Cu2ZnGeS2Te2 (P1) / r²SCAN / lattice constant a 5.651 angstrom / b-axis lattice constant 5.646 angstrom / unit-cell parameter c 6.882 angstrom / density 5.386 g/cc / mean nearest-neighbor separation 2.368 angstrom / avg. distance from Zn to its 4 NNs 2.514 angstrom
monoclinic Cl4 O2 Pu1 Rb2 (C2/m), N atom occupying an O lattice site, 12.5% N / GGA-PBEsol / lattice constant a 11.38 angstrom / b-axis lattice constant 7.410 angstrom / unit-cell parameter c 5.596 angstrom / ⟨dNN⟩ at the dopant site 1.711 angstrom / per-atom volume change ΔV/V0 -1.019 %
trigonal Al2 As1 Ga4 Sb5 (P3m1) / r²SCAN / lattice constant a 4.303 angstrom / unit-cell parameter c 21.00 angstrom
monoclinic Co2 Fe1 Ni4 (Cm) / r²SCAN / lattice constant a 4.276 angstrom / b-axis lattice constant 2.467 angstrom / unit-cell parameter c 14.33 angstrom / density 9.016 g/cc / mean nearest-neighbor separation 2.466 angstrom / avg. distance from Fe to its 12 NNs 2.486 angstrom